Computed values

Within rev-vdW-DF2, loss of one H atom from adsorbed CH3CH to the surface, forming CH2CH* and H*, on Al-terminated Ni2Al3(10-11) is found to have a C-H bond length in the transition state (breaking bond) of 1.77 angstrom, an imaginary frequency of the transition state (magnitude, rigid slab) of 656 cm⁻¹, a net charge on the adsorbate at the saddle point (Bader partitioning) of -1.55 e and a ΔE_ZPE‡ for the forward reaction of -0.16 eV.
Within r2SCAN+rVV10, the band of the Si-O stretch of OH bonded to Si (mixed with the bend of OH bonded to Ge; motion of the slab's own bonds; 4 modes per cell) at the reacting site before the step Ge-O-H* + Hf(NMe2)4 → Ge-O-Hf(NMe2)3* + HNMe2 (earlier: GeCl4 binds at O-H and loses Cl as HCl, then H2O replaces the grafted group's Cl with OH, releasing HCl (three times)) on α-cristobalite SiO2(101) with 4.9 single silanols per nm² (1.6 nm² cell) (remark: such values missed their lab check in r2SCAN+rVV10) is found to have a lowest harmonic frequency in the band of 904 cm⁻¹, a harmonic vibrational frequency of the band's highest mode of 953 cm⁻¹, a ν̃_harm (E ⊥ surface) of 932 cm⁻¹ and an infrared absorption wavenumber (harmonic approx., in-plane field) of 921 cm⁻¹.